First-principles data

Cu4I3Br [P-43m] by PBEsol+U -> mean electronic relative permittivity 5.555, long-wavelength refractive index (mean over directions) 2.357, birefringence (extraordinary less ordinary index) 0.000
Hf₄Al₂CN [No. 164], neutral vacancy on the N sublattice (V_N), 32-site supercell by DFT (PBEsol) -> density of states within about 0.4 eV of the Fermi level 0.440 states/eV per atom
wurtzite carborundum, neutral H at an interstitial site (Hᵢ), C-rich environment, 48 atoms per supercell by PBEsol+D3 (remark: doubtful: it includes the strain energy of another functional's geometry) -> formation energy 2.58 eV
Ga₄Al₂N₅P [No. 156], neutral vacancy on the Ga sublattice (V_Ga) (site 2 of 4), vs. pure elements, 36 atoms/cell by DFT-LDA (remark: doubtful: it includes the strain energy of another functional's geometry) -> formation energy 4.52 eV